According to r2SCAN+rVV10, HBr/GaAs(110) (2.2 molecules nm⁻² adsorbed on the clean surface) (simulation cell with a 1.35 nm² cross-section parallel to the surface) (remark: from a provisional projection) has a mean Br-Ga ICOHP for added Br bonded to 1 Ga of -5.99 eV and an average covalent bond order ICOBI between Br and Ga for newly added Br bonded to 1 Ga of 0.90.